{"compound": "PdPtNiTe6", "space_group": "P312, No. 149", "method": "PBEsol", "volume [Å³ per atom]": 23.5}
{"compound": "Fe3Pt2", "space_group": "I4/mmm", "method": "r²SCAN", "volume [Å³ per atom]": 13.6}
{"compound": "Sr2PdAg", "space_group": "Fm-3m, No. 225", "method": "PET-MAD-S 1.6 (machine-learned potential)", "volume [Å³ per atom]": 27.2}
{"compound": "RbLiZnS2", "space_group": "F222, No. 22", "method": "PET-MAD-S 1.6 (machine-learned potential)", "volume [Å³ per atom]": 21.7}